## InGaZnO4 with an amorphous structure, Zn atom (bonded to 4 O; 2.85 Å from the defect) at an O vacancy holding two H (charge +2; as one H on metal and a hydroxyl; the missing O was bonded to 3 In and 1 Zn; nearest metals In at 1.8 Å, Zn at 2.0 Å, In at 2.4 Å, In at 2.6 Å and Ga at 3.5 Å)
r²SCAN results
remark: not checked against measurements; a learned potential made the glass; includes a lasting rearrangement of the glass; without the cell's charged background, about 0.2 eV higher per unit of positive charge; with the core hole its sign may differ
initial-state ΔBE(Zn 1s) vs. the Zn mean in the defect-free film: -0.25 eV
initial-state ΔBE(Zn 1s) vs. the same atom without the defect: -0.15 eV

## BN in F-43m, C on B's site, charge -1, C relaxed off the site, no free-carrier scattering, 1e20 defects/cm³
PBEsol (partly with r2SCAN force constants) + T-matrix and Boltzmann transport results
remark: the same calculation in r2SCAN missed its lab check on dopants that give free carriers; the defect's scattering is probably a little low
mean phonon scattering rate at 3 THz due solely to defect-induced IFC changes: 0.16 ns⁻¹
mean phonon scattering rate at 4 THz due solely to defect-induced IFC changes: 0.56 ns⁻¹
mean phonon scattering rate at 6 THz due solely to defect-induced IFC changes: 4.1 ns⁻¹
mean phonon scattering rate at 8 THz due solely to defect-induced IFC changes: 32 ns⁻¹
mean phonon scattering rate at 12 THz due solely to defect-induced IFC changes: 68 ns⁻¹
mean phonon scattering rate at 16 THz due solely to defect-induced IFC changes: 96 ns⁻¹

## scission of CH3CCH3* into CH3CCH2* and H* on γ-TiAl(110) terminated by Al
rev-vdW-DF2 results
C-H bond length in the transition state (breaking bond): 1.55 angstrom
magnitude of the imaginary frequency at the transition state in the rigid-slab approximation: 1044 cm⁻¹
total net Bader charge of the adsorbed species in the TS geometry: -1.95 e
ZPVE correction to the forward barrier height: -0.21 eV

## Ni-doped m-Hf0.5Zr0.5O2 (P21/c), 6.25 cat% Ni, with 3.12% compensating O vacancies, zero external stress, random alloy modelled by one Hf15Zr15Ni2O62 SQS
r2SCAN+rVV10 results
mean strain-clamped static permittivity, electronic plus ionic: 17.6
ε_min^S (static, smallest principal value): 14.8
intermediate principal component of the static permittivity tensor (clamped): 18.5
ε_max^S (static, largest principal value): 19.6